According to r2SCAN+rVV10//rev-vdW-DF2, SiN(CH3)2_ads + H_ads -> HN(CH3)2_ads + Si_ads on Mo3Si(110) (Si-terminated) (remark: not checked against measurements) has a reaction energy relative to isolated adsorbed species, without coadsorbate interactions of -0.34 eV.
At the RPBE//rev-vdW-DF2 level, the surface step MoO2Br2* + Si* → MoO2Br* + SiBr* on the (321) face of molybdenum (remark: this method puts whole depositions too far uphill) shows a reaction energy relative to isolated adsorbed species, without coadsorbate interactions of 1.25 eV.